RPA@r2SCAN run on TaTi5 (space group P6/mmm, #191) finished: mixing energy relative to Ti and Ta in the P6/mmm structure = 2.854 meV atom⁻¹